Computed values

With DFT (r2SCAN), we obtain for He bound to the Ru vacancy in cubic AlRu [Pm-3m, no. 221] (He coordination: 8 Al + 6 Ru) (remark: not checked against measurements) a binding energy Eb between the vacancy and the He interstitial (zero-point vibrations omitted, positive if binding is favourable) of 3.10 eV and a ZPE-corrected binding energy of interstitial helium to the vacancy (positive for attraction) of 3.12 eV.
Calculations on He trapped at a vacancy of Si in TiSi2 [Fddd] (He next to 1 Ti) with PBEsol on rescaled r2SCAN geometries (remark: not checked against measurements) yield a binding energy Eb between the vacancy and the He interstitial (zero-point vibrations omitted, positive if binding is favourable) of 2.61 eV and an Eb(He–vacancy) for interstitial He (positive = bound, incl. r²SCAN ZPE) of 2.63 eV.